DFT results

* platinum gallium arsenide Pt6GaAs (P4/mmm): PBE density of states within about 0.2 eV of the Fermi level 0.715 states/eV per atom
* CoCuAl2 intermetallic (P2/m): PBEsol density of states within about 0.2 eV of the Fermi level 0.555 states/eV per atom, mean Fermi velocity 4.221 10⁵ m/s
* Ba2SnPbO6 (P4/mmm): PBE (remark: doubtful) density of states within about 0.2 eV of the Fermi level 0.075 states/eV per atom
* NbOS, atomically thin sheet, biaxial in-plane strain ε = -2.4%: r2SCAN density of states within about 0.2 eV of the Fermi level 1.171 states/eV per atom, energy relative to the unstrained cell 23.03 meV/atom, mean in-plane stress, positive in tension -5.599 N/m
* cubic MoFeSr2O6, at 4.5 GPa: PBE density of states within about 0.2 eV of the Fermi level 0.171 states/eV per atom, spin polarisation near the Fermi level -99.23 %, largest spin moment on one atom 3.724 μB
* iron selenide FeSe, atomically thin sheet: r2SCAN (remark: doubtful) density of states within about 0.2 eV of the Fermi level 0.658 states/eV per atom
* thallium copper selenide TlCu4Se3 (P4/mmm), -1% axial strain in the [001] direction: PBE density of states within about 0.2 eV of the Fermi level 0.345 states/eV per atom
* Zr3CN2 (Immm), -1% axial strain in the [001] direction: LDA density of states within about 0.2 eV of the Fermi level 0.284 states/eV per atom
* Au4Li intermetallic (R-3m): PBE density of states within about 0.2 eV of the Fermi level 0.285 states/eV per atom
* cubic ZrN, -2.4% [110] uniaxial strain, lateral dimensions fixed: PBEsol density of states within about 0.2 eV of the Fermi level 0.313 states/eV per atom, mean Fermi velocity 10.47 10⁵ m/s, energy relative to the unstrained cell 10.08 meV/atom, uniaxial stress, positive in tension -11.87 GPa
* hafnium molybdenum nitride HfMoN2 (P-6m2), +2.25% shear deformation between [11-20] and [0001]: PBE density of states within about 0.2 eV of the Fermi level 0.277 states/eV per atom, mean Fermi velocity 2.444 10⁵ m/s
* AuInPtSn intermetallic (F-43m): rev-vdW-DF2 density of states within about 0.2 eV of the Fermi level 0.512 states/eV per atom, mean Fermi velocity 8.524 10⁵ m/s